Simulation summary

reaction Ni(CH2CHCH2)Cp(g) + 2 SiH4(g) → NiSi2(s) + CpH(g) + 3/2 C2H2(g) + 9/2 H2(g); optB88-vdW//rev-vdW-DF2 (remark: this method missed its lab check, putting depositions too far uphill); reaction energy from total electronic energies: 1.70 eV; reaction free energy at 200 °C with each gas at 1 bar: -1.01 eV; reaction free energy at 300 °C with each gas at 1 bar: -1.50 eV; reaction free energy at 400 °C with each gas at 1 bar: -2.00 eV
reaction TiCpCl3(g) + 3 SiH4(g) → TiSi2(s) + CpH(g) + SiCl2(g) + 5 H2(g) + HCl(g); RPBE//rev-vdW-DF2 (remark: this method missed its lab check, putting depositions too far uphill); reaction energy from total electronic energies: 2.76 eV; reaction free energy at 200 °C with each gas at 1 bar: 0.30 eV; reaction free energy at 300 °C with each gas at 1 bar: -0.17 eV; reaction free energy at 400 °C with each gas at 1 bar: -0.65 eV
reaction MoCp2Cl2(g) + 5/7 (CH3)3CNH2(g) → Mo(s) + 16/7 CpH(g) + 5/7 CH3CN(g) + 2 HCl(g); RPBE//rev-vdW-DF2 (remark: this method missed its lab check, putting depositions too far uphill); reaction energy from total electronic energies: 2.41 eV; reaction free energy at 200 °C with each gas at 1 bar: -0.51 eV; reaction free energy at 300 °C with each gas at 1 bar: -1.03 eV; reaction free energy at 400 °C with each gas at 1 bar: -1.54 eV
the reaction WF6(g) + 3/2 SiH4(g) → W(s) + 3/2 SiF4(g) + 3 H2(g); optB88-vdW//rev-vdW-DF2 (remark: this method missed its lab check, putting depositions too far uphill); reaction energy from total electronic energies: -4.80 eV; reaction free energy at 200 °C with each gas at 1 bar: -5.87 eV; reaction free energy at 300 °C with each gas at 1 bar: -6.08 eV; reaction free energy at 400 °C with each gas at 1 bar: -6.29 eV
the reaction Cu(hfac)(cod)(g) + Al(CH3)3(g) → Cu(s) + Al(hfac)(CH3)2(g) + cod(g) + CH3(g), cod: 1,5-cyclooctadiene, hfac: hexafluoroacetylacetonate; rev-vdW-DF2 (remark: this method missed its lab check, putting depositions too far uphill); reaction energy from total electronic energies: -0.15 eV; reaction free energy at 200 °C with each gas at 1 bar: -0.90 eV; reaction free energy at 300 °C with each gas at 1 bar: -1.04 eV; reaction free energy at 400 °C with each gas at 1 bar: -1.18 eV
the reaction Ru(PhEt)(chd)(g) + 1/2 O2(g) → Ru(s) + PhEt(g) + C6H6(g) + H2O(g), PhEt: ethylbenzene, chd: 1,3-cyclohexadiene; RPBE//rev-vdW-DF2 (remark: this method missed its lab check, putting depositions too far uphill); reaction energy from total electronic energies: -3.75 eV; reaction free energy at 200 °C with each gas at 1 bar: -4.99 eV; reaction free energy at 300 °C with each gas at 1 bar: -5.24 eV; reaction free energy at 400 °C with each gas at 1 bar: -5.49 eV
the reaction ZrCpCl3(g) + 3 SiH2I2(g) → ZrSi2(s) + CpH(g) + SiI4(g) + 3 HCl(g) + 2 HI(g); optB88-vdW//rev-vdW-DF2 (remark: this method missed its lab check, putting depositions too far uphill); reaction energy from total electronic energies: 5.07 eV; reaction free energy at 200 °C with each gas at 1 bar: 3.42 eV; reaction free energy at 300 °C with each gas at 1 bar: 3.09 eV; reaction free energy at 400 °C with each gas at 1 bar: 2.77 eV
reaction Ni(EtCp)2(g) + SiCl4(g) + H2(g) → NiSi(s) + 2 cyclo[C(CHCH3)CHCHCHCH](g) + 4 HCl(g); optB88-vdW//rev-vdW-DF2 (remark: this method missed its lab check, putting depositions too far uphill); reaction energy from total electronic energies: 3.60 eV; reaction free energy at 200 °C with each gas at 1 bar: 1.12 eV; reaction free energy at 300 °C with each gas at 1 bar: 0.66 eV; reaction free energy at 400 °C with each gas at 1 bar: 0.20 eV